{"formula": "gas-phase reaction Mo(OtBu)6 → Mo(OH)(OtBu)5 + Me2C=CH2", "xc": "transition-state theory on ωB97M-V//PBE0-D3(BJ)", "remark": "not checked against measurements", "log10 of the first-order rate coefficient at the high-pressure limit, in s⁻¹, at 200 °C": -7.1, "log10 of the first-order rate coefficient at the high-pressure limit, in s⁻¹, at 300 °C": -3.5, "log10 of the first-order rate coefficient at the high-pressure limit, in s⁻¹, at 400 °C": -1.0}
{"formula": "Al(C2H5)3Cl adsorbed on Al/Rh-terminated RhAl(110)", "xc": "RPBE//rev-vdW-DF2", "remark": "the same calculation in rev-vdW-DF2 missed its lab check", "formation energy w.r.t. Al(s) + CH₄(g) + HCl(g) + H₂(g) [eV]": 4.23}
{"formula": "cleavage of the Si–O bond by NH₃ in water for the Si(OSiH₃)₂(OH)-OSiH₃ cluster model of SiO₂", "case": "1 M etchant, 3 more waters treated explicitly, associative channel", "xc": "LC-ωPBE-D3(BJ)/SMD//B3LYP-D4", "remark": "this method missed its lab check", "relative Gibbs energy of the pre-reactive complex (25 °C, separated reactants as zero) [kJ mol⁻¹]": 8.2, "Gibbs energy of activation Δ‡G for TS1 measured from the isolated reactants (formation of the Si-N bond, 25 °C) [kJ mol⁻¹]": 61.8, "relative free energy ΔG of the adduct IM1 at 25 °C (separated reactants taken as zero) [kJ mol⁻¹]": 44.5, "free energy of the second transition state (formation of the Si–O bond) relative to the isolated reactants at 25 °C [kJ mol⁻¹]": 84.2, "ΔG(separated reactants → adduct Int2) at 25 °C [kJ mol⁻¹]": 76.8, "ΔG‡ of TS3 (step with 2 H transfers) with respect to the separated reactants at 25 °C [kJ mol⁻¹]": 108.8}
{"formula": "beta-trisilicon tetranitride", "case": "substitutional C on the Si site (C_Si), charge -1, spin 1/2, about C1 symmetry, nucleus: Si with 4 N at 1.72 to 1.74 Å, 2.52 Å from the atom with the most spin", "xc": "DD-PBE0 on HSE06 geometries", "remark": "this charge is never the stable one; the isotropic part lacks core polarization", "²⁹Si isotropic hyperfine coupling constant [MHz]": -62.7, "anisotropic HF interaction constant b for ²⁹Si (defined by A∥ = a + 2b) [MHz]": -3.49}
{"formula": "pristine TiN(100)", "case": "C atom (bonded to 2 N, and to Ti of the surface) of intact adsorbed 1,3-dimethylimidazol-2-ylidene, surface concentration Γ = 0.86 nm⁻²", "xc": "r2SCAN ΔSCF on r2SCAN+rVV10 geometries", "remark": "its lab check passed, but had no case like this; the hole is probably overscreened in this small cell", "C 1s binding energy (referenced to the Fermi level, calibrated to one measured line) [eV]": 285.80}
{"formula": "gas-phase reaction Hf(OMe)4(OH2) → Hf(OMe)4 + H2O", "xc": "r2SCAN-D4//PBE0-D3(BJ)", "remark": "not checked against measurements", "bond-breaking enthalpy at 298 K [kJ mol⁻¹]": 46.5}
{"formula": "isolated Na⁰–Ti⁰ atom pair", "case": "lowest state found, E(AB) − E(A) − E(B)", "xc": "scalar-relativistic Hartree-Fock", "remark": "not checked against measurements", "interatomic potential at 0.125 Å [eV]": 11909.3, "interatomic potential at 0.15 Å [eV]": 8664.4, "interatomic potential at 0.2 Å [eV]": 4971.0, "interatomic potential at 0.25 Å [eV]": 3108.6, "interatomic potential at 0.3 Å [eV]": 2095.2, "interatomic potential at 0.35 Å [eV]": 1495.4}
{"formula": "Ga dangling bond back-bonded to three N atoms near the interface of SiO₂ on the polar faces of Al₀.₂₅Ga₀.₇₅N", "case": "0.6 Å into the Al0.25Ga0.75N from interface 1, the metal face, (0001), of Al0.25Ga0.75N against SiO2, total charge 0, reaction: Ga• + H2 → Ga-H + H", "xc": "r²SCAN", "remark": "one path at one site in one model; the H2 is bound to the site; the released atom ends up bonded, not free; not checked against measurements", "initial-state energy relative to the isolated neutral dangling bond and gas-phase H₂ [eV]": -0.26, "TS energy referenced to the separated reactants, neutral dangling bond and gas-phase H₂ [eV]": 0.74, "final-state energy on the reaction path, measured from the unreacted neutral dangling bond and isolated H₂ [eV]": -0.07, "reaction energy at infinite separation of reactants and products [eV]": 1.31}